Calculated properties

Sn2CdZnO4 in P4/mmm | GGA-PBEsol | crystal density: 7.205 g/cc | mean nearest-neighbour distance: 2.376 angstrom | cell length a: 4.820 angstrom | lattice constant c: 4.753 angstrom | average distance from Sn to its 6 nearest neighbors: 2.399 angstrom
HfZrS₂O₂ in Cmmm | GGA-PBE | crystal density: 5.879 g/cc | mean nearest-neighbour distance: 2.261 angstrom | cell length a: 6.869 angstrom | cell parameter along the b axis: 8.844 angstrom | lattice constant c: 3.402 angstrom | average distance from O to its 3 nearest neighbors: 2.138 angstrom
HfZr2Ti3NiAl2 in Amm2 | GGA-PBEsol | crystal density: 6.446 g/cc | mean nearest-neighbour distance: 2.666 angstrom | cell length a: 3.165 angstrom | cell parameter along the b axis: 13.20 angstrom | lattice constant c: 7.611 angstrom | average distance from Hf to its 2 nearest neighbors: 2.841 angstrom
geikielite (magnesium titanate) in R3̄ | rev-vdW-DF2 | crystal density: 3.862 g/cc | mean nearest-neighbour distance: 1.908 angstrom | cell length a: 5.072 angstrom | lattice constant c: 13.91 angstrom | average distance from Mg to its 3 nearest neighbors: 2.050 angstrom [lab value: density 3.895 g/cm³ (geikielite, 299 K, X-ray cell volume), a = 5.086 Å (geikielite)]
Ta₃Si₅Ge in C2 | GGA-PBEsol | crystal density: 9.575 g/cc | mean nearest-neighbour distance: 2.565 angstrom | cell length a: 4.791 angstrom | cell parameter along the b axis: 8.312 angstrom | lattice constant c: 6.584 angstrom | cell angle beta (conventional cell): 90.09 degrees
ordered PdSi₀.₂₅Ge₀.₇₅ in R3 | GGA-PBE | crystal density: 8.827 g/cc | mean nearest-neighbour distance: 2.592 angstrom | cell length a: 7.219 angstrom | lattice constant c: 8.399 angstrom | average distance from Si to its 13 nearest neighbors: 2.870 angstrom | average distance from Ge to its 13 nearest neighbors: 2.891 angstrom
Ni4MnAl3 in Im-3m | GGA-PBEsol (remark: not the ground state) | crystal density: 6.588 g/cc | mean nearest-neighbour distance: 2.475 angstrom | cell length a: 5.717 angstrom | average distance from Al to its 8 nearest neighbors: 2.475 angstrom | average distance from Mn to its 8 nearest neighbors: 2.475 angstrom
MgLiNiIn in I4̄m2 | GGA-PBE | crystal density: 5.322 g/cc | mean nearest-neighbour distance: 2.748 angstrom | average distance from Ni to its 8 nearest neighbors: 2.748 angstrom | average distance from Li to its 8 nearest neighbors: 2.748 angstrom